Formula & Space group & Theory & Shear modulus G [GPa] & E-modulus [GPa] \\
\hline
LuCo$_{2}$Sn & Fm$\bar{3}$m & r2SCAN meta-GGA & 78 & 191 \\